DFT results

PBE predicts that hexagonal ZrKPBr₂ in P6̄m2, hexagonal has a theoretical E_g^dir of 0.889 eV.